First-principles data

Calculations on Sr3SeTe2 (#164) with r²SCAN yield an electron effective mass of 0.37 m_e.

Calculations on K2TiO3 (potassium metatitanate) (#44) with r²SCAN (remark: doubtful) yield an electron effective mass of 3.08 m_e.

Calculations on CdSc2SeTe3 (#1) with PBEsol yield an electron effective mass of 0.90 m_e.

Calculations on InGa3Al2N6 (#25) with PBEsol yield an electron effective mass of 0.19 m_e.

Calculations on NaLaTi2O6 (sodium lanthanum titanate) (#146) with HSE12s (remark: doubtful) yield an electron effective mass of 0.67 m_e.

With HSE06+D3(BJ), we obtain for InGaSSe (#160) an electron effective mass of 0.17 m_e.

Calculations on LiICl2 (#166) with HSE03 yield an electron effective mass of 1.76 m_e.

Calculations on SnCdSeTe (#186) with MS1 yield an electron effective mass of 0.14 m_e.

Calculations on Zn6Se5S (P31m) with PBEsol yield an electron effective mass of 0.11 m_e.

With rVV10, we obtain for BiSb3STe5 (#160) (remark: doubtful: the gap is so narrow that the bands may be inverted) an electron effective mass of 0.25 m_e.

Calculations on Cu2ZnCl4 (I-42m) with PBEsol yield an electron effective mass of 0.32 m_e.

Calculations on LiZn2AlS4 (#121) with TM yield an electron effective mass of 0.25 m_e.

With vdW-DF2, we obtain for Li6AsO5I (#216) an electron effective mass of 0.55 m_e.

With TASK, we obtain for TaNS (C2/m) an electron effective mass of 1.33 m_e.

Calculations on Ga3Al2P3As2 (#160) with MGGAC yield an electron effective mass of 0.36 m_e.

With HSE06, we obtain for TlMgAlCl6 (#149) an electron effective mass of 1.08 m_e.

With PBEsol, we obtain for Sr2AuP (#166) an electron effective mass of 0.21 m_e.

With MS-PBEl, we obtain for GaAl4As4Sb (#119) an electron effective mass of 0.14 m_e.

Calculations on In5AlAs3P3 (#156) with LDA (remark: doubtful: the gap is so narrow that the bands may be inverted) yield an electron effective mass of 0.02 m_e.

Calculations on Fr4ZnAsP (#160) with SCAN yield an electron effective mass of 0.22 m_e.

With r²SCAN, we obtain for Mg2Cd2Se3S (#1) an electron effective mass of 0.18 m_e.

With LDA, we obtain for Na2CsNbO4 (#121) an electron effective mass of 0.61 m_e.

Calculations on Ag2PbSiS2Se2 (#42) with LDA yield an electron effective mass of 0.34 m_e.

Calculations on LuAgF4 (#123) with TASK yield an electron effective mass of 0.64 m_e.